Simulation summary

ScPt$_{5}$Si in P4/mmm; rev-vdW-DF2 (remark: doubtful: it includes the strain energy of another functional's geometry); energy of formation -0.94 eV/atom
MoAgNi$_{2}$ in I4/mmm; GGA-PBEsol; energy of formation 0.26 eV/atom